{"formula": "boron–thallium neutral-atom pair in isolation", "case": "lowest electronic state found, spin-unrestricted", "xc": "scalar-relativistic r2SCAN", "expectation value of the total spin-squared operator S² at r = 1.1 Å": 2.01, "expectation value of the total spin-squared operator S² at r = 1.2 Å": 2.01, "expectation value of the total spin-squared operator S² at r = 1.3 Å": 2.01, "expectation value of the total spin-squared operator S² at r = 1.4 Å": 2.01, "expectation value of the total spin-squared operator S² at r = 1.5 Å": 2.02, "expectation value of the total spin-squared operator S² at r = 1.6 Å": 2.01}
{"formula": "iron–technetium neutral-atom pair in isolation", "case": "lowest electronic state found, spin-unrestricted", "xc": "scalar-relativistic r2SCAN", "expectation value of the total spin-squared operator S² at r = 2 Å": 15.85}
{"formula": "technetium–lutetium neutral-atom pair in isolation", "case": "lowest electronic state found, spin-unrestricted", "xc": "scalar-relativistic r2SCAN", "expectation value of the total spin-squared operator S² at r = 1.4 Å": 0.00, "expectation value of the total spin-squared operator S² at r = 1.5 Å": 0.00, "expectation value of the total spin-squared operator S² at r = 1.6 Å": 0.00, "expectation value of the total spin-squared operator S² at r = 1.8 Å": 2.01, "expectation value of the total spin-squared operator S² at r = 2 Å": 2.15}
{"formula": "manganese–rhenium neutral-atom pair in isolation", "case": "lowest electronic state found, spin-unrestricted", "xc": "scalar-relativistic r2SCAN", "expectation value of the total spin-squared operator S² at r = 0.7 Å": 2.16, "expectation value of the total spin-squared operator S² at r = 0.8 Å": 2.08, "expectation value of the total spin-squared operator S² at r = 0.9 Å": 2.09, "expectation value of the total spin-squared operator S² at r = 1 Å": 2.09, "expectation value of the total spin-squared operator S² at r = 1.1 Å": 2.05, "expectation value of the total spin-squared operator S² at r = 1.2 Å": 2.01}
{"formula": "an isolated pair of neutral B and Ba atoms", "case": "lowest electronic state found, spin-unrestricted", "xc": "scalar-relativistic r2SCAN", "expectation value of the total spin-squared operator S² at r = 0.15 Å": 0.75, "expectation value of the total spin-squared operator S² at r = 0.2 Å": 0.75, "expectation value of the total spin-squared operator S² at r = 0.25 Å": 0.75, "expectation value of the total spin-squared operator S² at r = 0.3 Å": 0.75, "expectation value of the total spin-squared operator S² at r = 0.35 Å": 0.75, "expectation value of the total spin-squared operator S² at r = 0.4 Å": 0.75}
{"formula": "cesium–rhenium neutral-atom pair in isolation", "case": "lowest electronic state found, spin-unrestricted", "xc": "scalar-relativistic r2SCAN", "expectation value of the total spin-squared operator S² at r = 0.4 Å": 0.00, "expectation value of the total spin-squared operator S² at r = 0.45 Å": 0.00, "expectation value of the total spin-squared operator S² at r = 0.5 Å": 0.00, "expectation value of the total spin-squared operator S² at r = 0.6 Å": 2.02, "expectation value of the total spin-squared operator S² at r = 0.7 Å": 3.04, "expectation value of the total spin-squared operator S² at r = 0.8 Å": 0.00}
{"formula": "scandium–titanium neutral-atom pair in isolation", "case": "lowest electronic state found, spin-unrestricted", "xc": "scalar-relativistic r2SCAN", "expectation value of the total spin-squared operator S² at r = 0.2 Å": 0.75, "expectation value of the total spin-squared operator S² at r = 0.25 Å": 0.78, "expectation value of the total spin-squared operator S² at r = 0.3 Å": 0.77, "expectation value of the total spin-squared operator S² at r = 0.35 Å": 0.78, "expectation value of the total spin-squared operator S² at r = 0.4 Å": 0.75, "expectation value of the total spin-squared operator S² at r = 0.45 Å": 0.75}
{"formula": "scandium–mercury neutral-atom pair in isolation", "case": "lowest electronic state found, spin-unrestricted", "xc": "scalar-relativistic r2SCAN", "expectation value of the total spin-squared operator S² at r = 0.7 Å": 3.77, "expectation value of the total spin-squared operator S² at r = 0.8 Å": 3.77, "expectation value of the total spin-squared operator S² at r = 0.9 Å": 3.77, "expectation value of the total spin-squared operator S² at r = 1 Å": 3.77, "expectation value of the total spin-squared operator S² at r = 1.1 Å": 3.77, "expectation value of the total spin-squared operator S² at r = 1.2 Å": 3.76}
{"formula": "boron–iodine neutral-atom pair in isolation", "case": "lowest electronic state found, spin-unrestricted", "xc": "scalar-relativistic r2SCAN", "expectation value of the total spin-squared operator S² at r = 0.2 Å": 2.01, "expectation value of the total spin-squared operator S² at r = 0.25 Å": 2.01, "expectation value of the total spin-squared operator S² at r = 0.3 Å": 2.01, "expectation value of the total spin-squared operator S² at r = 0.35 Å": 2.01, "expectation value of the total spin-squared operator S² at r = 0.4 Å": 2.00, "expectation value of the total spin-squared operator S² at r = 0.45 Å": 2.00}
{"formula": "argon–potassium neutral-atom pair in isolation", "case": "lowest electronic state found, spin-unrestricted", "xc": "scalar-relativistic r2SCAN", "expectation value of the total spin-squared operator S² at r = 1.6 Å": 0.75, "expectation value of the total spin-squared operator S² at r = 1.8 Å": 0.75, "expectation value of the total spin-squared operator S² at r = 2 Å": 0.75, "expectation value of the total spin-squared operator S² at r = 2.2 Å": 0.75, "expectation value of the total spin-squared operator S² at r = 2.4 Å": 0.75, "expectation value of the total spin-squared operator S² at r = 2.6 Å": 0.75}
{"formula": "an isolated pair of neutral Li and K atoms", "case": "lowest electronic state found, spin-unrestricted", "xc": "scalar-relativistic r2SCAN", "expectation value of the total spin-squared operator S² at r = 0.05 Å": 6.00, "expectation value of the total spin-squared operator S² at r = 0.07 Å": 6.00, "expectation value of the total spin-squared operator S² at r = 0.1 Å": 6.00, "expectation value of the total spin-squared operator S² at r = 0.125 Å": 6.00, "expectation value of the total spin-squared operator S² at r = 0.15 Å": 2.01, "expectation value of the total spin-squared operator S² at r = 0.2 Å": 2.00}
{"formula": "an isolated pair of neutral Y and Cd atoms", "case": "lowest electronic state found, spin-unrestricted", "xc": "scalar-relativistic r2SCAN", "expectation value of the total spin-squared operator S² at r = 0.3 Å": 0.78, "expectation value of the total spin-squared operator S² at r = 0.35 Å": 3.76, "expectation value of the total spin-squared operator S² at r = 0.4 Å": 3.75, "expectation value of the total spin-squared operator S² at r = 0.45 Å": 3.77, "expectation value of the total spin-squared operator S² at r = 0.5 Å": 3.76, "expectation value of the total spin-squared operator S² at r = 0.6 Å": 8.75}
{"formula": "fluorine–osmium neutral-atom pair in isolation", "case": "lowest electronic state found, spin-unrestricted", "xc": "scalar-relativistic r2SCAN", "expectation value of the total spin-squared operator S² at r = 1.1 Å": 0.76, "expectation value of the total spin-squared operator S² at r = 1.2 Å": 0.77, "expectation value of the total spin-squared operator S² at r = 1.3 Å": 0.77, "expectation value of the total spin-squared operator S² at r = 1.4 Å": 3.77, "expectation value of the total spin-squared operator S² at r = 1.5 Å": 3.77, "expectation value of the total spin-squared operator S² at r = 1.6 Å": 3.77}
{"formula": "cadmium–lutetium neutral-atom pair in isolation", "case": "lowest electronic state found, spin-unrestricted", "xc": "scalar-relativistic r2SCAN", "expectation value of the total spin-squared operator S² at r = 0.4 Å": 3.76, "expectation value of the total spin-squared operator S² at r = 0.45 Å": 8.76, "expectation value of the total spin-squared operator S² at r = 0.5 Å": 8.76, "expectation value of the total spin-squared operator S² at r = 0.6 Å": 8.75, "expectation value of the total spin-squared operator S² at r = 0.7 Å": 3.87, "expectation value of the total spin-squared operator S² at r = 0.8 Å": 3.77}
{"formula": "an isolated pair of neutral Ni and Hf atoms", "case": "lowest electronic state found, spin-unrestricted", "xc": "scalar-relativistic r2SCAN", "expectation value of the total spin-squared operator S² at r = 1.3 Å": 2.23, "expectation value of the total spin-squared operator S² at r = 1.4 Å": 2.05, "expectation value of the total spin-squared operator S² at r = 1.5 Å": 2.02, "expectation value of the total spin-squared operator S² at r = 1.6 Å": 2.02, "expectation value of the total spin-squared operator S² at r = 1.8 Å": 2.03, "expectation value of the total spin-squared operator S² at r = 2 Å": 0.78}
{"formula": "iodine–cesium neutral-atom pair in isolation", "case": "lowest electronic state found, spin-unrestricted", "xc": "scalar-relativistic r2SCAN", "expectation value of the total spin-squared operator S² at r = 0.8 Å": 6.01, "expectation value of the total spin-squared operator S² at r = 0.9 Å": 2.68, "expectation value of the total spin-squared operator S² at r = 1 Å": 2.00, "expectation value of the total spin-squared operator S² at r = 1.1 Å": 2.00, "expectation value of the total spin-squared operator S² at r = 1.2 Å": 2.00, "expectation value of the total spin-squared operator S² at r = 1.3 Å": 2.01}